Compound; Symmetry; Case; Method; Result
WVS2Te2; P-6m2; chromium at the vanadium position, site fraction 1/4; PBE+D3(BJ); "density of states within about 0.4 eV of the Fermi energy 0.411 states/eV per atom; electron spin polarization in an energy window around E_F -29.43 %; net magnetic moment of the simulation cell (spin only) 2.734 Bohr magnetons; largest single-site spin moment (m_max) 1.207 Bohr magnetons"
MoRu3; P6_3/mmc; vanadium at the molybdenum position, dopant: V, 16.7%; PBEsol; density of states within about 0.4 eV of the Fermi energy 1.019 states/eV per atom
Hf2ZrCN2; I4/mmm; -; LDA; density of states within about 0.4 eV of the Fermi energy 0.228 states/eV per atom
V2TaNbO8; C222; -; vdW-DF-cx; "density of states within about 0.4 eV of the Fermi energy 0.512 states/eV per atom; electron spin polarization in an energy window around E_F 90.72 %; largest single-site spin moment (m_max) 1.727 Bohr magnetons"
HfRhGe; P-62m; -; r2SCAN; density of states within about 0.4 eV of the Fermi energy 0.541 states/eV per atom
Hf5ZrN6; P2/m; carbon at the nitrogen position (site 1 of 4), dopant: C, 8.33%; r2SCAN; density of states within about 0.4 eV of the Fermi energy 0.277 states/eV per atom
InGa2SbBi2; P3m1; -; LDA; density of states within about 0.4 eV of the Fermi energy 0.090 states/eV per atom
NaZrAl4; Pm; -; LDA; density of states within about 0.4 eV of the Fermi energy 0.474 states/eV per atom
V2CO2; -; Fe substituting for V in a sheet, 1 in 8; r2SCAN; "density of states within about 0.4 eV of the Fermi energy 0.480 states/eV per atom; electron spin polarization in an energy window around E_F 39.51 %; net magnetic moment of the simulation cell (spin only) 7.88 Bohr magnetons; largest single-site spin moment (m_max) 3.179 Bohr magnetons"
VCoSb; F-43m; Mo substituting for V, 1 in 8; vdW-DF-cx; "density of states within about 0.4 eV of the Fermi energy 1.034 states/eV per atom; electron spin polarization in an energy window around E_F 81.47 %; net magnetic moment of the simulation cell (spin only) 8.996 Bohr magnetons; largest single-site spin moment (m_max) 1.437 Bohr magnetons"
Ni3AgCu2Sn2; Cmmm; -; r2SCAN; density of states within about 0.4 eV of the Fermi energy 0.469 states/eV per atom
hafnium metal; Cmcm; ε_biaxial = +0.75%, strain plane (10-10); PBEsol; density of states within about 0.4 eV of the Fermi energy 0.903 states/eV per atom
HfCoNiSi2; C2/m; gallium at the silicon position (next to 3 Co, 1 Ni and 1 Si), site fraction 1/12; r2SCAN; density of states within about 0.4 eV of the Fermi energy 0.592 states/eV per atom
HfTiN; Cmmm; -; WC; density of states within about 0.4 eV of the Fermi energy 0.471 states/eV per atom
Si4GeC3; P-43m; nitrogen at the germanium position, site fraction 1/4; BLYP; density of states within about 0.4 eV of the Fermi energy 0.046 states/eV per atom
TiHf2NbO8; Pmmm; neutral Hf vacancy (site 1 of 2), 36-atom cell; optB88-vdW; density of states within about 0.4 eV of the Fermi energy 0.164 states/eV per atom